GGA-PBEsol predicts that Te at the Co position (Te_Co) in delafossite PtCoO2 (1/7 substitution) has a substitution energy of 4.4 eV. MACE-MPA-0 (machine-learned potential) gives Cd at the Al position (Cd_Al) (site 1 of 2) in orthorhombic Ru-Ni-Cu-Al compound RuNiCu2Al4 [Amm2, No. 38] (1/16 substitution) a substitution energy of 1.4 eV. r2SCAN+rVV10 predicts that Si at the B position (Si_B) (next to 1 As and 3 P) in rhombohedral B7P2As3Sb2 [R3m, No. 160] (1/28 substitution) has a substitution energy of 1.2 eV. HSE06 hybrid DFT predicts that P substituting for Si (site 7 of 7) in GeSi13 [Cm] (1 in 65) has a substitution energy of 0.5 eV. OFR2 predicts that Sb at the As position (Sb_As) (next to 1 As and 3 Re) in cubic rhenium arsenide Re3As7 [Im-3m, No. 229] (1/28 substitution) (remark: doubtful: it includes the strain energy of another functional's geometry) has a substitution energy of 0.5 eV. GGA-PBEsol predicts that Mn at the Cd position (Mn_Cd) (next to 2 S, 1 Se and 1 Te) in triclinic Cd6S4SeTe [P1, No. 1] (1/12 substitution) has a substitution energy of 0.6 eV. r2SCAN meta-GGA predicts that Bi at the Sr position (Bi_Sr) in monoclinic Sr2MgTeO6 [C2/m, No. 12] (1/6 substitution) has a substitution energy of 6.8 eV. GGA-PBEsol predicts that H at the O position (H_O) (6-fold site) in orthorhombic cesium sodium titanium oxide CsNaTiO3 [Cmcm, No. 63] (1/18 substitution) has a substitution energy of 5.3 eV. r2SCAN+SOC predicts that Cs at the Ba position (Cs_Ba) in tetragonal barium iridium gallium nitride Ba2IrGaN [P4/mmm, No. 123] (1/12 substitution) has a substitution energy of 1.8 eV. r2SCAN meta-GGA gives Al at the Hg position (Al_Hg) (site 1 of 2) in tetragonal CuHg2BS4 [I-4, No. 82] (1/8 substitution) a substitution energy of -1.4 eV. GGA-PBEsol predicts that Cl at the S position (Cl_S) (next to 3 Cd) in monoclinic lead cadmium sulfide PbCd3S4 [Cm, No. 8] (1/16 substitution) has a substitution energy of 0.2 eV. r2SCAN+D3(BJ)-ATM gives Cd at the Sc position (Cd_Sc) (site 1 of 4) in monoclinic ordered Sc2Hf0.5Ti0.5O5 [Cm, No. 8] (1/12 substitution) a substitution energy of 8.9 eV. rMS-RPBEl gives Bi substituting for Sb (site 2 of 2) in In2PSb [P1] (1 in 9) (remark: doubtful: it includes the strain energy of another functional's geometry) a substitution energy of 0.3 eV. r2SCAN+D3(BJ) predicts that Br substituting for I (5-fold site) in CsCaI3 [Cmcm] (1 in 18) (remark: doubtful: it includes the strain energy of another functional's geometry) has a substitution energy of -0.5 eV. r2SCAN meta-GGA gives Ti substituting for Sc (14-fold site) in Mg4Sc3Ag [P4/mmm] (1 in 12) (remark: doubtful: the cells may be in different spin or electronic states, so their differences needn't come from the stated change) a substitution energy of 0.4 eV. r2SCAN+SOC gives In substituting for Al in PtNi3Al4 [I4/mmm] (1 in 16) (remark: doubtful: it includes the strain energy of another functional's geometry) a substitution energy of 1.5 eV. r2SCAN meta-GGA predicts that Cd at the In position (Cd_In) (next to 11 Au and 1 In) in monoclinic Au-In compound Au8In3 [C2/m, No. 12] (1/9 substitution) has a substitution energy of -0.1 eV. MS1 predicts that Al substituting for Ge in HfGeS [P4/nmm] (1 in 8) (remark: doubtful: it includes the strain energy of another functional's geometry) has a substitution energy of 0.0 eV. PET-OMat-S (machine-learned potential) gives Gd substituting for Mo in β-MoSi2 [P6222] (1 in 9) a substitution energy of 2.1 eV. GGA-PBEsol predicts that Sc substituting for Ga (site 2 of 2) in SrGa4O7 [C2/c] (1 in 8) has a substitution energy of -3.4 eV. r2SCAN meta-GGA predicts that W at the Sr position (W_Sr) (site 1 of 2) in trigonal lithium strontium ruthenium oxide LiSr3Ru2O9 [P-3, No. 147] (1/9 substitution) (remark: doubtful: the cell's symmetry or starting geometry may have kept it from a lower structure) has a substitution energy of 4.6 eV. SevenNet-0 (machine-learned potential) gives Pd at the Co position (Pd_Co) in tetragonal CaCo2BP [I4mm, No. 107] (1/10 substitution) a substitution energy of 0.4 eV. HSE06 hybrid DFT gives Cd at the Al position (Cd_Al) in tetragonal Ca-Ga-Al compound CaGa3Al [I4mm, No. 107] (1/9 substitution) a substitution energy of 0.2 eV. MACE-MPA-0 (machine-learned potential) gives Au at the Rh position (Au_Rh) in L12 VRh3 (1/24 substitution) a substitution energy of 0.8 eV. rVV10 predicts that Ag at the Ge position (Ag_Ge) (site 4 of 4) in monoclinic ordered GeS0.25Se0.75 [P2_1, No. 4] (1/16 substitution) (remark: doubtful: this method may have relaxed the cell to another structure than the given one) has a substitution energy of 1.1 eV. r2SCAN+SOC predicts that Cd at the Al position (Cd_Al) in tetragonal V-Ir-Al compound V2Ir3Al [P4/mmm, No. 123] (1/4 substitution) (remark: doubtful) has a substitution energy of 2.9 eV. GGA-PBEsol gives Cu at the Ni position (Cu_Ni) in monoclinic cobalt nickel boride Co2NiB [C2, No. 5] (1/8 substitution) a substitution energy of 0.6 eV. PBEsol+D3(BJ) gives Al at the Si position (Al_Si) (site 1 of 2) in keatite (silica) (1/12 substitution) (remark: doubtful: it includes the strain energy of another functional's geometry) a substitution energy of 2.4 eV. r2SCAN meta-GGA predicts that Mg at the Zn position (Mg_Zn) in chalcopyrite zinc silicon arsenide [I-42d, No. 122] (1/10 substitution) has a substitution energy of -0.4 eV. HSE06+D3(BJ) gives P substituting for S (site 1 of 4) in Mo4S4Se3Te [P1] (1 in 8) a substitution energy of 1.5 eV. PET-OMAD-S (machine-learned potential) gives In substituting for Mg (14-fold site) in Ca2Mg3Y [P4/mmm] (1 in 12) a substitution energy of -1.0 eV. PET-OMAD-S (machine-learned potential) predicts that Ti at the Sc position (Ti_Sc) in tetragonal scandium niobium arsenide ScNbAs [P4/nmm, No. 129] (1/8 substitution) has a substitution energy of 0.7 eV.